Relaxed structures from a DFT study of interstitial O near the interface of SiO2 on Si(001) under 1.5% biaxial tension

They can include metastable forms and reference structures, such as a clean host or a free molecule. Learned potentials proposed many of the starting structures, and made any amorphous part.

A periodic cell (H6O70Si133, charge -2), relaxed in r2SCAN:
209
Lattice="11.0519 0 0 0 11.0519 0 0.5807 0.1501 29.684" pbc="T T T"
O 2.846 8.327 0.161
O 8.447 2.748 0.266
Si 1.688 7.229 0.638
Si 1.318 1.297 0.74
Si 4.451 4.186 0.692
Si 3.975 9.453 0.656
Si 7.357 1.613 0.8
Si 7.585 7.516 0.793
Si 9.291 9.252 0.755
Si 9.561 3.82 0.881
Si 2.861 5.518 1.867
Si 5.664 8.347 1.936
Si 2.868 0.032 1.984
Si 8.451 5.611 1.971
Si 0.089 8.346 1.974
Si 5.764 2.83 2.07
Si 8.422 11.02 2.083
Si 0.045 2.646 2.176
Si 4.289 1.419 3.319
Si 1.505 4.151 3.306
Si 4.29 6.889 3.259
Si 1.469 9.721 3.349
Si 7.082 4.252 3.397
Si 9.86 6.904 3.367
Si 6.945 9.728 3.391
Si 9.768 1.29 3.508
Si 2.896 8.293 4.6
Si 8.403 8.308 4.641
Si 5.616 0.059 4.721
Si 2.897 2.795 4.653
Si 8.415 2.797 4.71
Si 0.166 5.523 4.691
Si 5.639 5.575 4.693
Si 0.137 11.025 4.785
Si 1.519 1.415 6.039
Si 7.018 1.436 6.048
Si 4.267 4.177 6.023
Si 9.823 4.152 6.036
Si 1.543 6.927 6.006
Si 7.035 6.953 6.03
Si 4.238 9.682 6.006
Si 9.768 9.651 6.06
Si 8.427 5.541 7.333
Si 11.183 8.278 7.342
Si 2.879 11.065 7.348
Si 5.645 2.81 7.361
Si 11.189 2.787 7.375
Si 2.902 5.559 7.364
Si 5.641 8.336 7.35
Si 8.405 11.085 7.36
Si 4.257 1.416 8.67
Si 9.79 1.413 8.718
Si 1.516 4.173 8.709
Si 7.049 4.178 8.699
Si 9.811 6.903 8.689
Si 4.278 6.95 8.718
Si 1.492 9.681 8.69
Si 7.008 9.722 8.708
Si 5.613 0.07 10.017
Si 2.907 2.79 10.017
Si 11.187 5.539 10.036
Si 5.68 5.563 10.023
Si 2.877 8.331 10.044
Si 8.412 8.298 9.967
Si 11.179 11.067 10.02
Si 8.41 2.801 10.053
Si 9.767 9.669 11.311
Si 1.539 1.394 11.35
Si 6.964 1.448 11.384
Si 4.3 4.175 11.355
Si 9.816 4.176 11.4
Si 1.518 6.912 11.391
Si 7.058 6.948 11.367
Si 4.24 9.761 11.378
Si 11.135 8.302 12.649
Si 5.653 8.369 12.63
Si 8.321 11.013 12.589
Si 11.227 2.762 12.664
Si 2.958 5.541 12.704
Si 8.436 5.579 12.731
Si 2.885 0.071 12.78
Si 5.62 2.847 12.777
Si 9.732 1.327 13.814
Si 1.612 4.105 14.026
Si 4.332 7.019 14.008
Si 1.444 9.652 13.995
Si 7.035 4.25 14.11
Si 9.806 6.974 14.09
Si 6.987 9.69 14.052
Si 4.269 1.469 14.194
Si 8.474 2.717 15.203
Si 10.992 10.98 15.204
Si 11.312 5.559 15.254
Si 2.858 8.322 15.322
Si 5.818 5.853 15.443
Si 8.374 8.347 15.442
Si 5.682 11.099 15.46
Si 3.096 3.027 15.583
O 0.85 1.092 15.929
Si 9.968 4.061 16.39
Si 7.393 1.221 16.678
Si 4.249 4.737 16.668
Si 1.796 6.688 16.665
Si 4.112 9.769 16.66
Si 9.501 9.941 16.703
Si 7.019 7.223 17.038
O 2.447 2.559 17.08
H 9.084 4.921 17.179
O 3.012 5.708 17.213
O 8.468 11.134 17.227
Si 0.951 1.972 17.26
O 10.905 3.149 17.399
H 3.211 10.684 17.426
O 6.868 2.128 17.947
O 5.083 4.143 17.956
O 1.009 7.321 17.96
O 10.097 9.156 18.038
Si 5.48 8.638 18.15
O 0.673 0.996 18.515
Si 6.383 3.498 18.663
Si 10.739 7.829 18.735
O 7.613 4.554 18.831
O 9.668 6.603 18.821
Si 8.092 6.128 18.943
O 6.102 9.912 19.019
O 4.859 7.629 19.316
Si 11.226 1.128 20.041
O 5.898 3.105 20.144
O 11.226 8.28 20.224
O 9.605 1.035 20.264
O 7.833 6.443 20.546
Si 5.822 10.478 20.51
O 4.857 0.719 20.601
O 0.721 2.543 20.584
O 3.334 2.822 20.833
O 0.795 10.875 20.786
Si 4.676 7.753 20.923
Si 4.837 2.284 21.021
O 1.769 4.94 21.134
O 7.254 10.929 21.098
O 3.149 7.318 21.283
O 5.072 9.282 21.336
Si 11.142 9.501 21.279
Si 8.801 0.173 21.396
Si 1.89 3.318 21.382
O 9.568 9.806 21.556
O 5.62 6.758 21.776
Si 7.116 6.183 21.974
Si 2.455 6.078 22.066
O 7.078 4.611 22.418
O 5.353 2.515 22.543
O 0.826 9.119 22.658
O 8.876 0.995 22.779
O 1.64 2.91 22.922
O 3.611 5.274 22.866
O 1.411 6.637 23.167
O 7.815 7.017 23.183
Si 6.329 3.515 23.368
H 2.09 3.379 23.633
Si 0.701 7.959 23.77
O 10.21 7.63 24.024
Si 8.262 1.228 24.249
O 7.353 2.575 24.203
O 5.436 4.348 24.435
Si 4.051 5.171 24.409
Si 8.727 7.263 24.5
O 7.399 10.951 24.675
O 4.237 6.649 25.028
O 2.83 4.332 25.083
O 1.374 8.441 25.147
O 9.524 1.499 25.226
O 8.801 5.869 25.336
O 8.177 8.509 25.404
H 2.818 10.508 25.387
O 5.65 8.903 25.454
Si 7.073 9.686 25.666
O 0.831 2.764 25.893
Si 4.738 7.729 26.138
Si 2.218 9.406 26.148
Si 10.394 2.261 26.36
Si 2.112 3.64 26.365
O 9.572 3.627 26.724
Si 9.141 5.201 26.779
O 3.424 8.467 26.752
O 3.231 2.69 27.036
O 7.043 10.352 27.148
O 5.447 4.176 27.15
O 5.603 6.863 27.215
O 1.683 4.835 27.347
O 1.226 10.048 27.262
O 10.376 6.058 27.421
O 10.634 1.142 27.516
O 5.453 1.459 27.474
O 7.777 5.328 27.633
Si 4.68 2.859 27.743
Si 6.181 5.467 27.84
Si 6.253 0.242 28.221
Si 0.617 5.588 28.307
Si 11.291 10.887 28.259
O 10.162 9.883 28.852
O 1.423 6.805 29.001
H 7.87 7.42 29.041
O 5.202 10.342 29.004
O 7.328 0.965 29.177
O 4.495 3.181 29.314
O 11.097 4.5 29.338
H 2.432 2.378 29.423
O 5.865 5.418 29.426
O 1.053 0.331 29.551

A periodic cell (H6O70Si133), relaxed in r2SCAN:
209
Lattice="11.0519 0 0 0 11.0519 0 0.5807 0.1501 29.684" pbc="T T T"
O 2.845 8.327 0.147
O 8.444 2.755 0.243
Si 4.436 4.194 0.642
Si 1.682 7.229 0.593
Si 3.973 9.456 0.614
Si 1.303 1.286 0.687
Si 7.573 7.515 0.74
Si 9.285 9.257 0.705
Si 7.348 1.618 0.75
Si 9.562 3.827 0.835
Si 2.853 5.521 1.838
Si 2.862 0.036 1.945
Si 8.439 5.616 1.931
Si 0.084 8.349 1.935
Si 5.66 8.343 1.902
Si 5.753 2.836 2.025
Si 8.415 11.027 2.045
Si 0.044 2.651 2.137
Si 4.284 6.889 3.228
Si 4.285 1.42 3.276
Si 1.496 4.156 3.273
Si 9.851 6.907 3.324
Si 1.464 9.726 3.312
Si 7.073 4.25 3.356
Si 6.941 9.728 3.351
Si 9.767 1.297 3.469
Si 2.892 2.792 4.627
Si 2.888 8.298 4.584
Si 8.397 8.31 4.626
Si 5.611 0.059 4.695
Si 8.411 2.8 4.693
Si 0.154 5.531 4.67
Si 5.635 5.571 4.674
Si 0.134 11.032 4.764
Si 1.519 1.421 6.022
Si 7.009 1.435 6.027
Si 4.258 4.17 5.999
Si 9.814 4.164 6.02
Si 1.53 6.932 5.988
Si 7.028 6.951 6.011
Si 4.235 9.688 5.988
Si 9.764 9.658 6.037
Si 8.418 5.552 7.345
Si 5.637 8.336 7.349
Si 11.173 8.286 7.346
Si 5.636 2.808 7.361
Si 11.186 2.796 7.372
Si 2.889 5.553 7.352
Si 2.877 11.07 7.355
Si 8.396 11.087 7.357
Si 4.258 1.417 8.685
Si 9.79 1.413 8.705
Si 1.502 4.187 8.718
Si 7.035 4.181 8.699
Si 4.272 6.934 8.698
Si 9.802 6.92 8.704
Si 1.486 9.683 8.693
Si 7.007 9.723 8.711
Si 2.893 2.796 10.035
Si 5.67 5.568 10.044
Si 2.868 8.299 10.038
Si 8.406 8.315 10.015
Si 11.165 11.069 10.036
Si 5.622 0.067 10.053
Si 8.411 2.802 10.052
Si 11.176 5.561 10.08
Si 1.516 1.397 11.36
Si 7.007 1.448 11.406
Si 4.283 4.184 11.373
Si 9.781 4.189 11.417
Si 1.512 6.935 11.446
Si 7.046 6.954 11.399
Si 4.235 9.705 11.358
Si 9.767 9.688 11.368
Si 11.195 2.777 12.682
Si 11.139 8.339 12.75
Si 5.644 8.365 12.685
Si 8.358 11.048 12.693
Si 2.858 11.051 12.729
Si 5.641 2.854 12.768
Si 2.947 5.541 12.764
Si 8.411 5.588 12.791
Si 9.757 1.393 13.942
Si 4.308 1.342 14.018
Si 1.553 4.107 14.048
Si 4.315 7.027 14.073
Si 1.429 9.722 14.117
Si 6.987 9.691 14.107
Si 6.976 4.287 14.168
Si 9.802 6.976 14.159
Si 8.421 2.788 15.265
Si 2.946 2.653 15.362
Si 11.286 5.546 15.351
Si 2.848 8.335 15.39
Si 10.974 11.051 15.398
Si 8.362 8.347 15.508
Si 5.647 11.101 15.483
Si 5.8 5.909 15.554
O 4.012 3.525 16.203
Si 10.017 3.971 16.487
O 2.261 1.765 16.552
Si 7.318 1.285 16.701
Si 1.776 6.709 16.738
Si 4.119 9.761 16.722
Si 9.416 9.972 16.761
Si 0.736 1.445 16.991
Si 4.338 4.894 16.979
O 11.025 2.862 17.141
Si 7.051 7.231 17.105
O 8.381 0.129 17.249
O 2.961 5.715 17.328
H 3.224 10.628 17.535
H 9.392 4.665 17.596
O 6.759 2.258 17.898
O 0.976 7.411 17.975
O 10.027 9.203 18.089
Si 5.504 8.645 18.198
O 5.149 4.443 18.312
O 0.618 0.765 18.454
Si 6.429 3.569 18.8
Si 10.718 7.898 18.789
O 7.71 4.562 18.931
O 9.676 6.648 18.864
Si 8.12 6.152 19.026
O 6.096 9.934 19.046
O 4.863 7.63 19.334
Si 11.264 1.087 19.986
O 6.03 3.017 20.244
O 9.646 1.038 20.261
O 11.223 8.34 20.262
O 0.822 2.526 20.38
O 7.836 6.496 20.602
Si 5.845 10.47 20.561
O 4.871 0.699 20.687
O 3.41 2.861 20.783
O 0.847 10.906 20.836
Si 4.671 7.742 20.947
Si 4.875 2.271 21.08
O 1.785 4.935 21.06
O 7.297 10.911 21.096
Si 1.925 3.308 21.269
O 3.137 7.323 21.276
Si 11.182 9.545 21.345
Si 8.83 0.211 21.414
O 5.106 9.257 21.366
O 9.618 9.867 21.649
O 5.595 6.723 21.788
Si 2.439 6.063 22.031
Si 7.1 6.191 22.018
O 7.089 4.616 22.445
O 5.33 2.532 22.614
O 0.874 9.12 22.703
O 8.841 1.091 22.762
O 1.615 2.864 22.791
O 3.591 5.259 22.837
O 1.381 6.603 23.128
O 7.77 7.046 23.221
Si 6.326 3.539 23.41
H 2.053 3.313 23.52
Si 0.702 7.924 23.77
O 10.199 7.623 23.996
Si 8.244 1.255 24.247
O 7.335 2.603 24.265
O 5.434 4.408 24.447
Si 4.027 5.188 24.381
Si 8.724 7.277 24.506
O 7.397 10.957 24.643
O 2.819 4.325 25.046
O 4.185 6.672 24.998
O 9.51 1.489 25.232
O 1.363 8.354 25.175
O 8.796 5.877 25.334
H 2.754 10.475 25.308
O 8.197 8.527 25.418
O 5.658 8.9 25.413
Si 7.075 9.692 25.631
O 0.818 2.763 25.854
Si 4.73 7.74 26.095
Si 2.202 9.381 26.114
Si 10.388 2.265 26.341
Si 2.097 3.641 26.32
O 9.575 3.631 26.728
O 3.441 8.499 26.739
Si 9.128 5.2 26.768
O 3.205 2.694 27.017
O 5.431 4.173 27.134
O 7.032 10.359 27.117
O 5.595 6.863 27.172
O 1.225 10.04 27.241
O 1.667 4.84 27.304
O 10.35 6.065 27.431
O 10.646 1.157 27.513
O 5.431 1.462 27.455
O 7.764 5.32 27.629
Si 4.655 2.861 27.711
Si 6.165 5.471 27.799
Si 6.244 0.247 28.177
Si 11.289 10.883 28.22
Si 0.613 5.591 28.266
O 10.147 9.881 28.814
O 1.421 6.808 28.969
H 7.859 7.426 28.99
O 5.204 10.347 28.982
O 7.321 0.966 29.144
O 4.47 3.179 29.292
O 11.122 4.505 29.325
H 2.407 2.357 29.359
O 5.839 5.436 29.394
O 1.031 0.297 29.548

A periodic cell (H6O70Si133, charge +1, net moment 1 μB), relaxed in r2SCAN:
209
Lattice="11.0519 0 0 0 11.0519 0 0.5807 0.1501 29.684" pbc="T T T"
O 2.849 8.323 0.148
O 8.453 2.747 0.247
Si 4.443 4.187 0.621
Si 1.686 7.224 0.576
Si 3.981 9.452 0.599
Si 1.306 1.276 0.666
Si 7.355 1.61 0.735
Si 7.576 7.505 0.723
Si 9.287 9.25 0.684
Si 9.572 3.823 0.825
Si 2.861 5.516 1.834
Si 2.866 0.033 1.938
Si 8.44 5.611 1.929
Si 0.086 8.346 1.931
Si 5.668 8.334 1.897
Si 5.755 2.829 2.021
Si 8.424 11.017 2.043
Si 0.06 2.643 2.13
Si 4.288 6.885 3.216
Si 4.29 1.413 3.266
Si 1.503 4.152 3.264
Si 7.076 4.243 3.345
Si 9.855 6.903 3.316
Si 1.47 9.722 3.297
Si 6.946 9.722 3.342
Si 9.773 1.296 3.454
Si 2.899 2.787 4.628
Si 2.894 8.293 4.586
Si 8.403 8.304 4.629
Si 5.617 0.054 4.694
Si 8.415 2.795 4.695
Si 0.16 5.526 4.668
Si 5.64 5.569 4.675
Si 0.14 11.025 4.762
Si 1.523 1.415 6.015
Si 7.013 1.429 6.022
Si 4.264 4.166 5.993
Si 9.819 4.161 6.015
Si 1.534 6.927 5.983
Si 7.033 6.946 6.008
Si 4.24 9.684 5.984
Si 9.769 9.655 6.033
Si 5.643 2.804 7.366
Si 11.191 2.79 7.376
Si 2.894 5.548 7.358
Si 8.424 5.547 7.351
Si 5.641 8.331 7.355
Si 11.18 8.281 7.352
Si 2.883 11.064 7.361
Si 8.401 11.083 7.363
Si 4.262 1.414 8.685
Si 9.795 1.409 8.704
Si 1.507 4.181 8.718
Si 7.039 4.178 8.7
Si 4.276 6.93 8.699
Si 9.805 6.917 8.706
Si 1.49 9.679 8.694
Si 7.011 9.717 8.711
Si 2.899 2.792 10.046
Si 2.873 8.294 10.049
Si 8.41 8.311 10.027
Si 11.168 11.065 10.044
Si 5.627 0.062 10.06
Si 8.417 2.799 10.06
Si 5.673 5.565 10.053
Si 11.181 5.556 10.088
Si 1.519 1.394 11.365
Si 7.013 1.444 11.407
Si 4.287 4.182 11.38
Si 9.784 4.187 11.422
Si 7.049 6.95 11.405
Si 4.24 9.702 11.363
Si 9.771 9.687 11.374
Si 1.515 6.928 11.451
Si 11.197 2.773 12.694
Si 5.647 8.36 12.697
Si 2.862 11.048 12.739
Si 8.361 11.047 12.706
Si 5.654 2.853 12.777
Si 2.948 5.533 12.779
Si 8.415 5.585 12.804
Si 11.143 8.334 12.757
Si 4.322 1.339 14.014
Si 9.759 1.392 13.955
Si 1.549 4.101 14.062
Si 4.316 7.022 14.083
Si 1.432 9.715 14.12
Si 6.989 9.69 14.114
Si 6.984 4.283 14.184
Si 9.804 6.976 14.165
Si 8.432 2.79 15.291
Si 2.955 2.639 15.367
Si 11.283 5.548 15.366
Si 2.852 8.332 15.399
Si 10.973 11.036 15.4
Si 8.36 8.344 15.516
Si 5.649 11.098 15.493
Si 5.798 5.901 15.566
O 4.001 3.522 16.215
O 2.294 1.702 16.53
Si 10.042 3.96 16.518
Si 7.319 1.282 16.713
Si 1.777 6.711 16.75
Si 4.122 9.757 16.731
Si 9.415 9.967 16.773
Si 0.765 1.417 16.984
Si 4.334 4.889 16.993
O 11.097 2.856 17.093
Si 7.053 7.224 17.109
O 8.383 0.126 17.253
O 2.96 5.716 17.335
H 3.229 10.616 17.551
H 9.46 4.6 17.68
O 6.752 2.254 17.902
O 0.977 7.416 17.98
O 10.027 9.2 18.096
Si 5.509 8.64 18.204
O 5.145 4.438 18.321
O 0.624 0.753 18.449
Si 6.428 3.566 18.807
Si 10.718 7.895 18.799
O 7.71 4.561 18.915
O 9.676 6.644 18.855
Si 8.123 6.147 19.029
O 6.1 9.932 19.042
O 4.869 7.622 19.332
Si 11.275 1.077 19.985
O 9.656 1.029 20.256
O 6.04 3.016 20.253
O 11.22 8.332 20.271
O 0.833 2.519 20.366
O 7.84 6.489 20.601
Si 5.853 10.466 20.561
O 4.882 0.697 20.686
O 3.419 2.857 20.782
O 0.858 10.897 20.832
Si 4.675 7.737 20.948
Si 4.883 2.266 21.086
O 1.791 4.93 21.053
O 7.308 10.9 21.089
Si 1.931 3.303 21.262
O 3.14 7.318 21.272
Si 8.838 0.209 21.413
O 5.113 9.252 21.363
Si 11.19 9.542 21.352
O 9.63 9.869 21.662
O 5.6 6.717 21.788
Si 2.444 6.056 22.024
Si 7.104 6.185 22.019
O 7.096 4.611 22.448
O 5.337 2.526 22.619
O 0.887 9.114 22.706
O 8.84 1.098 22.756
O 1.614 2.857 22.782
O 3.598 5.252 22.829
O 1.389 6.594 23.126
O 7.775 7.043 23.218
Si 6.332 3.535 23.412
H 2.056 3.303 23.511
Si 0.711 7.915 23.769
O 10.209 7.614 23.994
Si 8.248 1.254 24.242
O 7.34 2.601 24.273
O 5.44 4.407 24.449
Si 4.033 5.185 24.372
Si 8.732 7.272 24.499
O 7.404 10.953 24.638
O 2.825 4.323 25.042
O 4.188 6.669 24.993
O 9.515 1.481 25.23
O 1.369 8.341 25.178
O 8.799 5.87 25.329
H 2.756 10.47 25.301
O 8.206 8.52 25.416
O 5.666 8.896 25.407
Si 7.085 9.685 25.619
O 0.824 2.757 25.848
Si 4.737 7.737 26.086
Si 2.21 9.373 26.107
Si 10.394 2.259 26.331
Si 2.103 3.634 26.308
O 9.584 3.625 26.73
O 3.451 8.497 26.738
Si 9.133 5.193 26.758
O 3.209 2.686 27.011
O 5.438 4.166 27.132
O 7.042 10.349 27.111
O 5.601 6.859 27.167
O 1.238 10.032 27.243
O 1.675 4.828 27.304
O 10.353 6.06 27.428
O 10.655 1.155 27.512
O 5.439 1.457 27.451
O 7.772 5.313 27.629
Si 4.66 2.854 27.698
Si 6.173 5.468 27.785
Si 6.253 0.24 28.16
Si 11.295 10.877 28.206
Si 0.619 5.586 28.251
O 10.149 9.874 28.802
O 1.427 6.804 28.959
H 7.857 7.413 28.977
O 5.214 10.344 28.978
O 7.329 0.956 29.138
H 2.409 2.342 29.333
O 4.472 3.17 29.285
O 11.133 4.51 29.328
O 5.846 5.431 29.386
O 1.024 0.283 29.551

A periodic cell (H6O70Si133, charge -2), relaxed in r2SCAN:
209
Lattice="11.0519 0 0 0 11.0519 0 0.5807 0.1501 29.684" pbc="T T T"
O 2.847 8.326 0.162
O 8.447 2.75 0.262
Si 1.689 7.229 0.641
Si 1.316 1.292 0.737
Si 4.446 4.195 0.689
Si 3.974 9.452 0.658
Si 7.355 1.618 0.798
Si 7.584 7.518 0.793
Si 9.289 9.257 0.754
Si 9.562 3.818 0.88
Si 2.859 5.521 1.873
Si 5.663 8.347 1.938
Si 2.867 0.031 1.983
Si 8.451 5.612 1.968
Si 0.087 8.35 1.974
Si 5.761 2.837 2.065
Si 8.418 11.024 2.084
Si 0.043 2.641 2.175
Si 4.288 1.421 3.313
Si 1.502 4.148 3.306
Si 4.289 6.891 3.265
Si 7.08 4.255 3.396
Si 9.859 6.906 3.366
Si 1.468 9.724 3.353
Si 6.943 9.73 3.391
Si 9.765 1.292 3.513
Si 2.896 2.791 4.647
Si 2.894 8.295 4.604
Si 8.402 8.31 4.64
Si 5.613 0.062 4.719
Si 8.411 2.802 4.711
Si 0.163 5.524 4.69
Si 5.637 5.575 4.698
Si 0.137 11.028 4.791
Si 1.523 1.42 6.045
Si 7.013 1.438 6.047
Si 4.26 4.17 6.019
Si 9.818 4.158 6.039
Si 1.539 6.927 6.006
Si 7.036 6.956 6.033
Si 4.237 9.686 6.008
Si 9.764 9.652 6.06
Si 8.426 5.549 7.341
Si 11.178 8.279 7.343
Si 5.64 2.81 7.361
Si 11.189 2.795 7.376
Si 2.895 5.551 7.356
Si 5.641 8.339 7.351
Si 2.881 11.067 7.356
Si 8.399 11.088 7.356
Si 4.262 1.417 8.682
Si 9.79 1.413 8.706
Si 1.505 4.186 8.721
Si 7.043 4.179 8.695
Si 4.275 6.936 8.699
Si 9.809 6.914 8.703
Si 1.488 9.678 8.689
Si 7.01 9.725 8.714
Si 5.624 0.07 10.034
Si 2.896 2.792 10.01
Si 8.412 2.803 10.034
Si 5.678 5.568 10.02
Si 2.87 8.3 10.017
Si 8.412 8.311 9.987
Si 11.167 11.065 10.012
Si 11.181 5.561 10.065
Si 1.521 1.393 11.334
Si 4.287 4.181 11.342
Si 4.236 9.707 11.336
Si 9.771 9.681 11.342
Si 7.005 1.451 11.39
Si 9.783 4.189 11.398
Si 1.517 6.939 11.43
Si 7.054 6.954 11.373
Si 11.204 2.774 12.639
Si 5.65 8.366 12.641
Si 8.361 11.041 12.648
Si 5.631 2.852 12.735
Si 2.958 5.541 12.717
Si 11.14 8.342 12.718
Si 2.858 11.05 12.694
Si 8.413 5.59 12.752
Si 9.764 1.384 13.893
Si 4.294 1.343 13.994
Si 1.569 4.105 13.999
Si 4.322 7.03 14.032
Si 6.975 4.287 14.124
Si 9.806 6.972 14.124
Si 1.432 9.726 14.089
Si 6.989 9.691 14.068
Si 8.417 2.777 15.195
Si 2.937 2.666 15.331
Si 11.301 5.537 15.298
Si 2.854 8.331 15.346
Si 5.652 11.103 15.442
Si 10.979 11.064 15.368
Si 5.809 5.912 15.509
Si 8.365 8.349 15.468
O 4.022 3.519 16.179
Si 9.988 3.984 16.412
O 2.215 1.84 16.552
Si 7.327 1.286 16.653
Si 1.784 6.703 16.689
Si 4.126 9.758 16.681
Si 9.42 9.975 16.718
Si 4.351 4.898 16.933
Si 0.694 1.483 16.968
Si 7.054 7.235 17.077
O 8.384 0.129 17.223
O 10.935 2.875 17.168
O 2.973 5.717 17.3
H 9.301 4.744 17.446
H 3.233 10.63 17.498
O 6.78 2.259 17.87
O 0.982 7.399 17.939
O 10.032 9.203 18.058
Si 5.506 8.646 18.167
O 5.164 4.448 18.276
O 0.606 0.797 18.441
Si 10.726 7.897 18.744
Si 6.44 3.57 18.76
O 7.721 4.558 18.934
O 9.685 6.648 18.859
Si 8.125 6.153 18.999
O 6.101 9.93 19.037
O 4.864 7.64 19.324
Si 11.255 1.104 19.968
O 6.027 3.017 20.209
O 11.24 8.344 20.221
O 9.639 1.059 20.265
O 0.816 2.535 20.396
Si 5.844 10.473 20.54
O 7.847 6.494 20.591
O 4.865 0.701 20.669
O 3.41 2.865 20.776
O 0.835 10.916 20.815
Si 4.682 7.747 20.933
Si 4.881 2.274 21.052
O 1.792 4.94 21.075
O 7.288 10.93 21.092
Si 1.929 3.312 21.273
O 3.15 7.325 21.28
Si 11.177 9.544 21.302
Si 8.827 0.21 21.402
O 5.11 9.264 21.361
O 9.608 9.856 21.6
O 5.607 6.732 21.782
Si 2.447 6.072 22.039
Si 7.112 6.195 22.004
O 7.09 4.62 22.439
O 5.339 2.534 22.587
O 0.86 9.127 22.671
O 8.856 1.054 22.774
O 1.634 2.865 22.798
O 3.591 5.269 22.856
O 1.381 6.621 23.125
O 7.783 7.038 23.219
Si 6.328 3.536 23.395
H 2.063 3.322 23.529
Si 0.7 7.947 23.758
O 10.2 7.645 24
O 7.341 2.595 24.24
Si 8.252 1.247 24.254
O 5.433 4.389 24.442
Si 4.032 5.183 24.399
Si 8.728 7.281 24.512
O 7.398 10.958 24.665
O 4.204 6.666 25.015
O 2.82 4.329 25.067
O 1.374 8.392 25.149
O 9.517 1.501 25.233
O 8.817 5.886 25.344
H 2.779 10.491 25.348
O 8.19 8.529 25.422
O 5.656 8.902 25.442
Si 7.073 9.697 25.662
O 0.825 2.764 25.874
Si 4.732 7.736 26.123
Si 2.203 9.392 26.132
Si 10.392 2.266 26.359
Si 2.103 3.643 26.35
O 9.576 3.635 26.727
O 3.428 8.486 26.745
Si 9.14 5.208 26.786
O 3.219 2.697 27.032
O 5.439 4.174 27.147
O 7.033 10.366 27.141
O 5.594 6.86 27.196
O 1.21 10.039 27.243
O 1.668 4.84 27.329
O 10.366 6.064 27.444
O 10.639 1.149 27.516
O 5.436 1.461 27.48
O 7.767 5.328 27.627
Si 4.666 2.863 27.743
Si 6.171 5.469 27.831
Si 6.245 0.248 28.222
Si 0.617 5.587 28.309
Si 11.291 10.886 28.251
O 10.159 9.889 28.852
O 1.429 6.8 29.003
H 7.866 7.422 29.041
O 5.204 10.341 29.008
O 7.323 0.972 29.175
O 4.481 3.191 29.313
O 11.107 4.493 29.341
H 2.429 2.38 29.425
O 5.853 5.427 29.418
O 1.066 0.322 29.538
